amorphous SiO2, one CO2 molecule, at one cell's bottleneck, in a ring of 9 Si and 9 O atoms, centred 2.4 Å from the nearest atom of the undisturbed glass, closest contact C to O 2.53 Å, at the transition state | r2SCAN+rVV10 (remark: a learned potential made the glass) | sum of the net Bader charges of the molecule's atoms: -0.02 e | longest intramolecular bond length: 1.169 Å | largest shift in position of a host atom: 0.22 Å | E_strain (glass): 0.08 eV
Si28B6P4O75 model of BPSG with three B and two P for every 14 Si, one NH3 molecule, lowest-energy interstitial site of one cell, centre 2.2 Å from the nearest pristine host atom, shortest contact with the host N···B 1.69 Å, static configuration | r2SCAN+rVV10 (remark: the glass is a bond-switching model; a structure isn't fully relaxed) | sum of the net Bader charges of the molecule's atoms: 0.08 e | longest intramolecular bond length: 1.026 Å | largest shift in position of a host atom: 0.45 Å | E_strain (glass): 1.37 eV
amorphous SiCN:H dielectric whose H atomic fraction is 39% (represented by Si36N22C28H54), one HCl molecule, at the saddle point for passage through one cell's bottleneck, whose centre lies 0.97 Å from the closest atom of the undistorted glass network, closest approach 1.86 Å between H and H | r2SCAN+rVV10 (remark: the glass is a bond-switching model; for the intact gas, which may also react with the glass; the gas reacts beyond the saddle; one of the path's saddles is unconfirmed, so the barrier may be too low; the top is approximate, as no saddle converged) | sum of the net Bader charges of the molecule's atoms: -0.02 e | length of the intramolecular bond (r_intra): 1.281 Å | largest shift in position of a host atom: 1.78 Å | E_strain (glass): 0.58 eV
OSG (SiCOH) with a Si-CH2-Si to Si-O-Si ratio of 1:3 (Si32C16O48H32 cell), one H2 molecule, transition state at the bottleneck of one cell, ring of 9 Si, 3 C and 6 O atoms, centered 1.06 Å from the nearest atom of the unperturbed glass, shortest contact H–H 1.94 Å | r2SCAN+rVV10 (remark: the glass is a bond-switching model) | sum of the net Bader charges of the molecule's atoms: 0.00 e | length of the intramolecular bond (r_intra): 0.742 Å | largest shift in position of a host atom: 1.47 Å | E_strain (glass): 0.31 eV
hydrogenated amorphous silicon, with 10% H (modelled as H12Si108), one triplet O2 molecule, at one cell's lowest site, centred 2.67 Å from the nearest atom of the undisturbed glass, closest contact O to H 2.56 Å, at rest | r2SCAN+rVV10 (remark: a learned potential made the glass; the search can miss sites where the gas takes an electron or reacts; for the intact gas, which may also react with the glass) | sum of the net Bader charges of the molecule's atoms: -0.12 e | integrated spin density on the molecule divided by the free-molecule value: 0.95 | length of the intramolecular bond (r_intra): 1.234 Å | largest shift in position of a host atom: 0.05 Å | E_strain (glass): 0.00 eV
hydrogen-free silicon oxycarbide glass with 9 atomic percent carbon (simulated as Si42C10O64), one HCl molecule, guest at the saddle point in one glass model's migration bottleneck, inside a ring with 7 Si and 7 O members, centred 2.33 Å from the nearest atom before gas insertion, tightest contact H to O 2.19 Å | r2SCAN+rVV10 (remark: the glass is a bond-switching model; for the intact gas, which may also react with the glass) | sum of the net Bader charges of the molecule's atoms: 0.02 e | length of the intramolecular bond (r_intra): 1.279 Å | largest shift in position of a host atom: 0.36 Å | E_strain (glass): 0.53 eV
amorphous C96H54 (a-C:H, [H] = 36 at.%), one triplet O2 molecule, lowest-energy interstitial site of one cell, centre 2.33 Å from the nearest pristine host atom, shortest contact with the host O···H 2.41 Å, static configuration | r2SCAN+rVV10 (remark: the glass is a bond-switching model; the search can miss sites where the gas takes an electron or reacts) | sum of the net Bader charges of the molecule's atoms: -0.11 e | integrated spin density on the molecule divided by the free-molecule value: 0.95 | length of the intramolecular bond (r_intra): 1.233 Å | largest shift in position of a host atom: 0.12 Å | E_strain (glass): 0.01 eV
amorphous SiC:H dielectric whose H atomic fraction is 42% (represented by Si40C44H60), one CH4 molecule, solute at rest in its lowest-energy site in one amorphous cell, centred 2.24 Å from the nearest atom of the solute-free host, minimum solute–host separation r(H–H) = 2.03 Å | r2SCAN+rVV10 (remark: the glass is a bond-switching model) | sum of the net Bader charges of the molecule's atoms: -0.02 e | longest intramolecular bond length: 1.091 Å | largest shift in position of a host atom: 0.20 Å | E_strain (glass): 0.07 eV
amorphous Si4O5N2, one NH3 molecule, at one cell's bottleneck, in a ring of 7 Si, 2 N and 5 O atoms, centred 1.79 Å from the nearest atom of the undisturbed glass, closest contact N to Si 1.80 Å, at the transition state | r2SCAN+rVV10 (remark: a learned potential made the glass; bonds of the glass change) | sum of the net Bader charges of the molecule's atoms: 0.01 e | longest intramolecular bond length: 1.025 Å | largest shift in position of a host atom: 0.56 Å | E_strain (glass): 2.47 eV
porous low-k organosilicate glass (SiCOH) with two methyl groups per three Si atoms (simulated as Si27C18O45H54), one H2O molecule, at the saddle point for passage through one cell's bottleneck, whose centre lies 1.65 Å from the closest atom of the undistorted glass network, closest approach 2.36 Å between H and H | r2SCAN+rVV10 (remark: the glass is a bond-switching model; a lower path may be missing) | sum of the net Bader charges of the molecule's atoms: -0.01 e | longest intramolecular bond length: 0.968 Å | largest shift in position of a host atom: 1.08 Å | E_strain (glass): 0.09 eV
phosphosilicate glass (P/Si molar ratio 0.125, simulated as Si32P4O74), one H2O molecule, lowest-energy interstitial site of one cell, centre 1.96 Å from the nearest pristine host atom, shortest contact with the host H···O 1.63 Å, static configuration | r2SCAN+rVV10 (remark: the glass is a bond-switching model) | sum of the net Bader charges of the molecule's atoms: -0.01 e | longest intramolecular bond length: 1.006 Å | largest shift in position of a host atom: 0.63 Å | E_strain (glass): 1.30 eV
glassy HfO2, one H2 molecule, lowest-energy interstitial site of one cell, centre 1.44 Å from the nearest pristine host atom, shortest contact with the host H···O 1.88 Å, static configuration | r2SCAN+rVV10 (remark: a learned potential made the glass; bonds of the glass change; for the intact gas, which may also react with the glass) | sum of the net Bader charges of the molecule's atoms: 0.00 e | length of the intramolecular bond (r_intra): 0.762 Å | largest shift in position of a host atom: 1.12 Å | E_strain (glass): 0.46 eV | strain energy remaining after removal of the gas: 0.38 eV
Si44N62H26 model of a-SiN:H with 20% hydrogen content, one H2 molecule, solute at rest in its lowest-energy site in one amorphous cell, centred 2.17 Å from the nearest atom of the solute-free host, minimum solute–host separation r(H–H) = 2.12 Å | r2SCAN+rVV10 (remark: the glass is a bond-switching model) | sum of the net Bader charges of the molecule's atoms: -0.02 e | length of the intramolecular bond (r_intra): 0.749 Å | largest shift in position of a host atom: 0.04 Å | E_strain (glass): 0.01 eV
amorphous SiOCN with 11 at.% H (Si40O40N18C10H14 model), one NO molecule, at one cell's bottleneck, in a ring of 8 Si, 1 C, 2 N and 5 O atoms, centred 2.2 Å from the nearest atom of the undisturbed glass, closest contact O to H 2.24 Å, at the transition state | r2SCAN+rVV10 (remark: the glass is a bond-switching model; the search can miss sites where the gas takes an electron or reacts; the top is approximate, as no saddle converged) | sum of the net Bader charges of the molecule's atoms: -0.04 e | integrated spin density on the molecule divided by the free-molecule value: 0.96 | length of the intramolecular bond (r_intra): 1.168 Å | largest shift in position of a host atom: 0.15 Å | E_strain (glass): 0.06 eV
glassy Si2N2O, one N2 molecule, at one cell's bottleneck, in a ring of 8 Si, 6 N and 2 O atoms, centred 1.54 Å from the nearest atom of the undisturbed glass, closest contact N to O 2.27 Å, at the transition state | r2SCAN+rVV10 (remark: a learned potential made the glass; for the intact gas, which may also react with the glass) | sum of the net Bader charges of the molecule's atoms: -0.14 e | length of the intramolecular bond (r_intra): 1.116 Å | largest shift in position of a host atom: 0.77 Å | E_strain (glass): 1.80 eV
amorphous SiBCN with 8 at.% H (Si28B24N54C8H10 model), one CO2 molecule, TS geometry at one supercell's bottleneck, centred 2.43 Å from the nearest atom of the empty host, with a closest O–H contact of 1.92 Å | r2SCAN+rVV10 (remark: the glass is a bond-switching model; for the intact gas, which may also react with the glass; the gas reacts beyond the saddle) | sum of the net Bader charges of the molecule's atoms: -0.29 e | longest intramolecular bond length: 1.193 Å | largest shift in position of a host atom: 0.21 Å | E_strain (glass): 0.27 eV